Relaxed structures from a DFT study of Cr on Mo's site at the ⟨100⟩ edge dislocation in Mo (Im-3m)

They can include metastable forms and reference structures, such as a clean host or a free molecule. Learned potentials proposed many of the starting structures, and made any amorphous part.

The defect in the dipole's cell (CrMo587), relaxed in PBEsol with the first 380 atoms held:
588
Lattice="33.1361 0 0 0.0801 30.9729 2.2131 0 0 8.8525" pbc="T T T"
Mo 2.434 0.115 2.214
Mo 15.677 0.063 2.215
Mo 5.752 0.269 2.214
Mo 12.323 0.321 2.215
Mo 9.05 0.395 2.215
Mo 23.997 1.814 2.214
Mo 20.755 1.873 2.214
Mo 27.247 1.895 2.215
Mo 30.522 2.029 2.214
Mo 17.471 2.063 2.214
Mo 0.67 2.172 2.214
Mo 3.99 2.324 2.214
Mo 14.122 2.3 2.215
Mo 7.349 2.524 2.214
Mo 10.694 2.629 2.215
Mo 22.416 4.029 2.215
Mo 25.617 4.036 2.215
Mo 19.206 4.133 2.215
Mo 28.83 4.128 2.214
Mo 15.973 4.303 2.215
Mo 32.056 4.253 2.214
Mo 2.166 4.386 2.214
Mo 5.458 4.538 2.214
Mo 12.685 4.525 2.216
Mo 8.857 4.796 2.215
Mo 24.039 6.228 2.215
Mo 20.884 6.273 2.215
Mo 27.196 6.273 2.215
Mo 17.724 6.394 2.215
Mo 30.359 6.372 2.214
Mo 0.39 6.494 2.215
Mo 3.573 6.622 2.215
Mo 11.289 6.626 2.218
Mo 14.548 6.554 2.215
Mo 6.757 6.777 2.215
Mo 19.416 8.543 2.215
Mo 22.511 8.459 2.215
Mo 25.614 8.457 2.215
Mo 28.721 8.528 2.214
Mo 31.82 8.642 2.214
Mo 16.344 8.687 2.215
Mo 1.76 8.773 2.214
Mo 13.34 8.846 2.216
Mo 4.787 8.926 2.214
Mo 7.712 9.121 2.216
Mo 10.466 9.086 2.216
Mo 21.018 10.728 2.215
Mo 24.078 10.677 2.214
Mo 27.144 10.715 2.214
Mo 30.202 10.817 2.214
Mo 17.98 10.856 2.215
Mo 0.104 10.951 2.214
Mo 14.979 11.032 2.215
Mo 3.113 11.105 2.214
Mo 12.019 11.245 2.215
Mo 6.087 11.284 2.215
Mo 9.059 11.44 2.216
Mo 31.664 13.139 2.214
Mo 16.539 13.212 2.215
Mo 1.531 13.295 2.214
Mo 13.554 13.409 2.215
Mo 4.524 13.46 2.214
Mo 7.526 13.598 2.215
Mo 10.556 13.59 2.215
Mo 33.128 15.487 2.214
Mo 2.993 15.645 2.214
Mo 6.005 15.781 2.215
Mo 9.036 15.83 2.215
Mo 12.066 15.757 2.214
Mo 1.456 17.835 2.215
Mo 13.58 17.935 2.214
Mo 4.477 17.969 2.215
Mo 10.555 18.044 2.214
Mo 7.514 18.054 2.215
Mo 2.918 20.157 2.215
Mo 12.102 20.246 2.214
Mo 5.977 20.26 2.215
Mo 9.043 20.297 2.214
Mo 4.4 22.446 2.214
Mo 7.506 22.517 2.214
Mo 10.61 22.515 2.213
Mo 2.761 24.602 2.214
Mo 5.925 24.702 2.214
Mo 9.081 24.747 2.214
Mo 12.236 24.702 2.214
Mo 1.064 26.721 2.214
Mo 4.29 26.847 2.214
Mo 13.915 26.841 2.214
Mo 7.504 26.938 2.214
Mo 10.705 26.945 2.214
Mo 32.45 28.802 2.214
Mo 2.599 28.945 2.214
Mo 15.65 28.911 2.214
Mo 5.874 29.08 2.214
Mo 12.366 29.101 2.214
Mo 9.124 29.161 2.214
Mo 17.444 30.911 2.214
Mo 30.687 30.859 2.214
Mo 0.778 0.038 4.427
Mo 4.091 0.192 4.427
Mo 13.983 0.196 4.428
Mo 7.407 0.346 4.428
Mo 10.68 0.395 4.428
Mo 22.375 1.824 4.427
Mo 25.617 1.842 4.427
Mo 19.115 1.961 4.427
Mo 28.881 1.958 4.428
Mo 32.161 2.1 4.427
Mo 2.322 2.247 4.427
Mo 15.801 2.174 4.428
Mo 5.661 2.414 4.427
Mo 12.339 2.514 4.428
Mo 9 2.595 4.428
Mo 24.013 4.018 4.428
Mo 20.811 4.069 4.428
Mo 27.222 4.077 4.428
Mo 17.583 4.215 4.428
Mo 30.44 4.188 4.428
Mo 0.538 4.319 4.428
Mo 14.342 4.405 4.428
Mo 3.791 4.456 4.427
Mo 7.144 4.661 4.428
Mo 10.455 4.899 4.429
Mo 22.459 6.238 4.428
Mo 25.615 6.241 4.428
Mo 19.301 6.326 4.428
Mo 28.774 6.317 4.427
Mo 31.938 6.432 4.428
Mo 16.128 6.475 4.428
Mo 1.97 6.557 4.427
Mo 12.932 6.615 4.43
Mo 5.148 6.69 4.428
Mo 8.415 6.878 4.427
Mo 24.06 8.447 4.428
Mo 20.96 8.493 4.428
Mo 27.167 8.486 4.428
Mo 17.872 8.609 4.428
Mo 30.271 8.582 4.427
Mo 0.225 8.705 4.427
Mo 3.281 8.844 4.428
Mo 14.824 8.769 4.429
Mo 11.86 8.926 4.429
Mo 6.259 9.002 4.428
Mo 9.098 9.301 4.43
Mo 22.546 10.692 4.428
Mo 25.611 10.685 4.427
Mo 19.496 10.786 4.428
Mo 28.675 10.76 4.427
Mo 16.474 10.94 4.428
Mo 31.725 10.88 4.427
Mo 1.613 11.026 4.427
Mo 13.495 11.123 4.428
Mo 4.602 11.191 4.428
Mo 7.555 11.398 4.428
Mo 10.557 11.389 4.429
Mo 0.031 13.216 4.427
Mo 15.046 13.31 4.428
Mo 3.028 13.378 4.427
Mo 6.022 13.54 4.428
Mo 12.062 13.508 4.428
Mo 9.043 13.622 4.428
Mo 1.492 15.567 4.427
Mo 4.498 15.715 4.428
Mo 13.567 15.676 4.427
Mo 7.518 15.821 4.428
Mo 10.553 15.811 4.428
Mo 2.965 17.906 4.428
Mo 5.994 18.022 4.428
Mo 12.071 18.002 4.427
Mo 9.035 18.062 4.428
Mo 4.446 20.214 4.428
Mo 7.51 20.289 4.427
Mo 10.575 20.283 4.427
Mo 2.85 22.392 4.428
Mo 5.954 22.488 4.427
Mo 9.06 22.527 4.427
Mo 12.161 22.481 4.427
Mo 4.346 24.657 4.427
Mo 7.506 24.734 4.427
Mo 10.661 24.736 4.427
Mo 2.68 26.786 4.427
Mo 5.898 26.898 4.427
Mo 12.31 26.905 4.427
Mo 9.107 26.956 4.427
Mo 0.96 28.874 4.427
Mo 4.24 29.016 4.427
Mo 14.005 29.014 4.428
Mo 7.503 29.132 4.427
Mo 10.745 29.151 4.428
Mo 32.342 30.936 4.427
Mo 2.434 0.115 6.641
Mo 15.677 0.063 6.641
Mo 5.753 0.269 6.64
Mo 12.323 0.321 6.641
Mo 9.05 0.395 6.641
Mo 23.997 1.814 6.641
Mo 20.755 1.873 6.64
Mo 27.247 1.895 6.641
Mo 30.522 2.029 6.641
Mo 17.471 2.063 6.641
Mo 0.67 2.172 6.641
Mo 3.99 2.324 6.64
Mo 14.122 2.3 6.641
Mo 7.349 2.524 6.641
Mo 10.694 2.629 6.641
Mo 22.416 4.029 6.641
Mo 25.617 4.036 6.641
Mo 19.206 4.133 6.641
Mo 28.83 4.128 6.641
Mo 15.973 4.303 6.641
Mo 32.056 4.253 6.641
Mo 2.166 4.386 6.641
Mo 5.458 4.538 6.64
Mo 12.685 4.525 6.642
Mo 8.857 4.797 6.641
Mo 24.039 6.228 6.641
Mo 20.884 6.273 6.641
Mo 27.196 6.273 6.641
Mo 17.724 6.394 6.641
Mo 30.359 6.372 6.64
Mo 0.39 6.494 6.641
Mo 3.573 6.622 6.641
Mo 11.289 6.626 6.643
Mo 14.548 6.554 6.642
Mo 6.757 6.777 6.641
Mo 19.416 8.543 6.641
Mo 22.511 8.459 6.641
Mo 25.614 8.457 6.641
Mo 28.721 8.528 6.641
Mo 31.82 8.642 6.64
Mo 16.344 8.687 6.642
Mo 1.76 8.773 6.64
Mo 13.34 8.846 6.643
Mo 4.787 8.926 6.641
Mo 7.712 9.121 6.642
Mo 10.466 9.086 6.643
Mo 21.018 10.728 6.641
Mo 24.078 10.677 6.641
Mo 27.144 10.715 6.64
Mo 30.202 10.817 6.64
Mo 17.98 10.856 6.641
Mo 0.104 10.951 6.64
Mo 14.979 11.032 6.641
Mo 3.113 11.105 6.64
Mo 12.019 11.245 6.641
Mo 6.087 11.284 6.641
Mo 9.059 11.44 6.642
Mo 31.664 13.139 6.64
Mo 16.539 13.212 6.641
Mo 1.531 13.295 6.64
Mo 13.554 13.409 6.641
Mo 4.524 13.46 6.64
Mo 7.526 13.598 6.641
Mo 10.556 13.59 6.641
Mo 33.128 15.487 6.64
Mo 2.993 15.645 6.641
Mo 6.005 15.781 6.641
Mo 9.036 15.83 6.641
Mo 12.066 15.757 6.641
Mo 1.456 17.835 6.641
Mo 13.58 17.935 6.64
Mo 4.477 17.969 6.641
Mo 10.555 18.044 6.64
Mo 7.514 18.054 6.641
Mo 2.918 20.157 6.641
Mo 12.102 20.246 6.64
Mo 5.977 20.26 6.641
Mo 9.043 20.297 6.64
Mo 4.4 22.446 6.641
Mo 7.506 22.517 6.64
Mo 10.61 22.515 6.64
Mo 2.761 24.602 6.641
Mo 5.925 24.702 6.64
Mo 9.081 24.747 6.64
Mo 12.236 24.702 6.64
Mo 1.064 26.721 6.64
Mo 4.29 26.847 6.64
Mo 13.915 26.841 6.64
Mo 7.504 26.938 6.64
Mo 10.705 26.945 6.64
Mo 32.45 28.802 6.641
Mo 2.599 28.945 6.64
Mo 15.65 28.911 6.64
Mo 5.874 29.08 6.64
Mo 12.366 29.101 6.641
Mo 9.124 29.161 6.64
Mo 17.444 30.911 6.64
Mo 30.687 30.859 6.641
Mo 0.778 0.038 8.854
Mo 4.091 0.192 8.854
Mo 13.983 0.196 8.854
Mo 7.407 0.346 8.854
Mo 10.68 0.395 8.855
Mo 22.375 1.824 8.854
Mo 25.617 1.842 8.854
Mo 19.115 1.961 8.854
Mo 28.881 1.958 8.855
Mo 32.161 2.1 8.854
Mo 2.322 2.247 8.854
Mo 15.801 2.174 8.855
Mo 5.661 2.414 8.854
Mo 12.339 2.514 8.855
Mo 9 2.595 8.855
Mo 24.013 4.018 8.855
Mo 20.811 4.069 8.854
Mo 27.222 4.077 8.854
Mo 17.583 4.215 8.854
Mo 30.44 4.188 8.854
Mo 0.538 4.319 8.854
Mo 14.341 4.405 8.855
Mo 3.791 4.456 8.854
Mo 7.144 4.661 8.855
Mo 10.456 4.897 8.856
Mo 22.459 6.238 8.855
Mo 25.615 6.241 8.855
Mo 19.301 6.326 8.855
Mo 28.774 6.317 8.854
Mo 31.938 6.432 8.855
Mo 16.128 6.475 8.855
Mo 1.97 6.557 8.854
Mo 12.932 6.615 8.857
Mo 5.148 6.69 8.855
Mo 8.415 6.878 8.854
Mo 24.06 8.447 8.855
Mo 20.96 8.493 8.855
Mo 27.167 8.486 8.854
Mo 17.872 8.609 8.855
Mo 30.271 8.582 8.854
Mo 0.225 8.705 8.854
Mo 3.281 8.844 8.854
Mo 14.824 8.769 8.856
Mo 11.86 8.926 8.856
Mo 6.259 9.002 8.855
Mo 9.098 9.301 8.856
Mo 22.546 10.692 8.854
Mo 25.611 10.685 8.854
Mo 19.496 10.786 8.855
Mo 28.675 10.76 8.854
Mo 16.474 10.94 8.855
Mo 31.725 10.88 8.854
Mo 1.613 11.026 8.854
Mo 13.495 11.123 8.855
Mo 4.602 11.192 8.854
Mo 7.555 11.398 8.854
Mo 10.557 11.389 8.855
Mo 0.031 13.216 8.854
Mo 15.046 13.31 8.855
Mo 3.028 13.378 8.854
Mo 6.022 13.54 8.855
Mo 12.062 13.508 8.855
Mo 9.043 13.622 8.855
Mo 1.492 15.567 8.854
Mo 4.498 15.715 8.855
Mo 13.567 15.676 8.854
Mo 7.518 15.821 8.855
Mo 10.553 15.811 8.854
Mo 2.965 17.906 8.854
Mo 5.994 18.022 8.855
Mo 12.071 18.002 8.854
Mo 9.035 18.062 8.854
Mo 4.446 20.214 8.854
Mo 7.51 20.289 8.854
Mo 10.575 20.283 8.854
Mo 2.85 22.392 8.854
Mo 5.954 22.488 8.854
Mo 9.06 22.527 8.854
Mo 12.161 22.481 8.854
Mo 4.346 24.657 8.854
Mo 7.506 24.734 8.854
Mo 10.661 24.736 8.853
Mo 2.68 26.786 8.854
Mo 5.898 26.898 8.854
Mo 12.31 26.905 8.854
Mo 9.107 26.956 8.854
Mo 0.96 28.874 8.854
Mo 4.24 29.016 8.854
Mo 14.005 29.014 8.854
Mo 7.503 29.132 8.854
Mo 10.745 29.151 8.854
Mo 32.342 30.936 8.854
Mo 22.718 21.931 2.141
Mo 22.565 12.933 2.214
Mo 25.605 12.921 2.214
Mo 19.54 13.045 2.214
Mo 28.643 13.006 2.213
Mo 24.083 15.146 2.213
Mo 21.056 15.226 2.214
Mo 27.115 15.192 2.214
Mo 30.128 15.33 2.214
Mo 18.057 15.398 2.214
Mo 15.068 15.585 2.214
Mo 22.566 17.393 2.212
Mo 25.595 17.375 2.213
Mo 28.596 17.514 2.214
Mo 19.574 17.581 2.213
Mo 31.589 17.681 2.214
Mo 16.587 17.769 2.214
Mo 24.065 19.535 2.208
Mo 27.034 19.685 2.213
Mo 21.122 19.759 2.21
Mo 30.005 19.871 2.215
Mo 18.157 19.952 2.214
Mo 33.015 20.025 2.215
Mo 15.148 20.12 2.214
Mo 25.396 21.832 2.178
Mo 28.318 22.048 2.212
Mo 19.82 22.14 2.21
Mo 31.352 22.202 2.214
Mo 1.298 22.334 2.214
Mo 16.793 22.289 2.212
Mo 13.711 22.43 2.214
Mo 26.335 24.178 2.207
Mo 29.534 24.35 2.214
Mo 18.578 24.422 2.214
Mo 21.832 24.361 2.212
Mo 32.724 24.48 2.214
Mo 15.399 24.577 2.213
Mo 24.265 26.156 2.204
Mo 27.643 26.424 2.211
Mo 20.426 26.46 2.213
Mo 30.947 26.585 2.214
Mo 17.147 26.67 2.214
Mo 22.426 28.34 2.213
Mo 25.764 28.438 2.211
Mo 29.121 28.644 2.214
Mo 18.994 28.677 2.213
Mo 24.071 30.576 2.214
Mo 20.798 30.654 2.214
Mo 27.366 30.7 2.213
Mo 24.085 12.913 4.427
Mo 21.049 12.976 4.427
Mo 27.126 12.952 4.427
Mo 18.037 13.122 4.428
Mo 30.156 13.068 4.427
Mo 22.567 15.168 4.427
Mo 25.602 15.154 4.427
Mo 19.555 15.308 4.427
Mo 28.622 15.259 4.427
Mo 31.628 15.408 4.427
Mo 16.562 15.492 4.428
Mo 24.079 17.354 4.427
Mo 27.099 17.432 4.427
Mo 21.064 17.48 4.427
Mo 30.092 17.597 4.428
Mo 18.082 17.675 4.427
Mo 33.089 17.759 4.428
Mo 15.089 17.859 4.427
Mo 22.57 19.595 4.427
Mo 25.569 19.572 4.427
Mo 28.518 19.784 4.427
Mo 19.643 19.87 4.426
Mo 16.658 20.039 4.427
Mo 31.506 19.951 4.428
Mo 1.395 20.095 4.428
Mo 13.629 20.189 4.427
Mo 24.026 21.653 4.426
Mo 26.849 21.97 4.427
Mo 21.306 22.073 4.425
Mo 29.83 22.13 4.428
Mo 18.323 22.209 4.426
Mo 32.89 22.271 4.428
Mo 15.259 22.364 4.427
Mo 24.689 24.077 4.429
Mo 27.956 24.28 4.427
Mo 20.193 24.366 4.425
Mo 31.14 24.416 4.428
Mo 1.178 24.543 4.427
Mo 16.998 24.497 4.427
Mo 13.822 24.646 4.427
Mo 22.668 26.071 4.426
Mo 25.967 26.3 4.427
Mo 29.317 26.513 4.428
Mo 18.776 26.571 4.426
Mo 32.577 26.654 4.427
Mo 15.537 26.758 4.427
Mo 24.119 28.37 4.427
Mo 20.78 28.463 4.426
Mo 27.452 28.553 4.428
Mo 30.792 28.724 4.428
Mo 17.317 28.801 4.427
Mo 22.442 30.576 4.427
Mo 25.713 30.622 4.427
Mo 19.138 30.779 4.427
Mo 29.027 30.779 4.428
Mo 22.565 12.933 6.641
Mo 25.605 12.921 6.64
Mo 19.54 13.045 6.641
Mo 28.643 13.005 6.64
Mo 24.083 15.146 6.64
Mo 21.056 15.226 6.64
Mo 27.115 15.192 6.639
Mo 30.128 15.33 6.641
Mo 18.057 15.399 6.642
Mo 15.068 15.585 6.64
Mo 22.566 17.394 6.641
Mo 25.595 17.375 6.642
Mo 28.596 17.514 6.641
Mo 19.574 17.581 6.641
Mo 31.589 17.681 6.641
Mo 16.587 17.769 6.64
Mo 24.066 19.535 6.645
Mo 27.035 19.686 6.641
Mo 21.122 19.759 6.643
Mo 30.005 19.871 6.641
Mo 18.157 19.953 6.64
Mo 33.015 20.025 6.641
Mo 15.148 20.12 6.64
Mo 28.319 22.049 6.643
Mo 19.82 22.14 6.641
Mo 31.353 22.202 6.641
Mo 1.298 22.333 6.641
Mo 16.793 22.289 6.64
Mo 13.711 22.43 6.64
Mo 26.336 24.178 6.648
Mo 18.578 24.422 6.638
Mo 21.832 24.361 6.636
Mo 29.534 24.35 6.641
Mo 32.724 24.481 6.641
Mo 15.399 24.577 6.64
Mo 27.643 26.424 6.644
Mo 20.426 26.459 6.639
Mo 30.947 26.585 6.641
Mo 17.147 26.67 6.64
Mo 22.426 28.34 6.641
Mo 25.764 28.438 6.644
Mo 29.121 28.644 6.642
Mo 18.994 28.677 6.64
Mo 24.071 30.576 6.64
Mo 20.798 30.654 6.64
Mo 27.366 30.7 6.642
Mo 25.396 21.833 6.675
Mo 22.717 21.93 6.709
Mo 24.264 26.156 6.65
Mo 24.085 12.913 8.853
Mo 21.049 12.977 8.854
Mo 27.127 12.952 8.853
Mo 18.037 13.122 8.854
Mo 30.156 13.067 8.853
Mo 22.566 15.169 8.853
Mo 25.602 15.153 8.853
Mo 19.556 15.31 8.854
Mo 28.622 15.259 8.853
Mo 31.628 15.408 8.854
Mo 16.563 15.492 8.854
Mo 24.078 17.357 8.853
Mo 27.098 17.433 8.853
Mo 21.067 17.486 8.853
Mo 30.093 17.597 8.854
Mo 18.082 17.675 8.853
Mo 33.089 17.759 8.854
Mo 15.089 17.859 8.853
Mo 22.586 19.63 8.852
Mo 25.559 19.588 8.854
Mo 28.516 19.783 8.853
Mo 19.646 19.871 8.853
Mo 16.659 20.039 8.853
Mo 31.506 19.951 8.854
Mo 1.395 20.095 8.854
Mo 13.629 20.189 8.853
Cr 24.064 21.564 8.851
Mo 26.831 21.965 8.853
Mo 21.334 22.09 8.852
Mo 29.829 22.13 8.854
Mo 18.325 22.212 8.853
Mo 32.891 22.271 8.854
Mo 15.258 22.364 8.853
Mo 24.604 23.939 8.854
Mo 27.949 24.278 8.854
Mo 20.183 24.37 8.851
Mo 31.139 24.416 8.854
Mo 1.178 24.543 8.853
Mo 16.995 24.498 8.853
Mo 13.821 24.646 8.853
Mo 22.656 26.065 8.852
Mo 25.92 26.266 8.854
Mo 29.313 26.511 8.854
Mo 18.773 26.571 8.853
Mo 32.576 26.654 8.853
Mo 15.537 26.758 8.853
Mo 24.116 28.371 8.853
Mo 20.781 28.464 8.853
Mo 27.44 28.543 8.854
Mo 30.791 28.724 8.854
Mo 17.317 28.801 8.853
Mo 22.442 30.576 8.853
Mo 25.712 30.622 8.854
Mo 19.137 30.779 8.853
Mo 29.026 30.778 8.854
